potassium hexafluoromolybdate(III) in P2_1/c by r²SCAN+U -> ΔHf -3.00 eV/atom
sodium gold oxide NaAuO in I4/mmm by DFT (PBE) -> ΔHf -0.84 eV/atom
sodium manganese arsenide Na2MnAs in P4/nmm by r2SCAN meta-GGA -> ΔHf -0.47 eV/atom
zirconium niobium carbide Zr2NbC in P6_3/mmc by r2SCAN meta-GGA -> ΔHf -0.35 eV/atom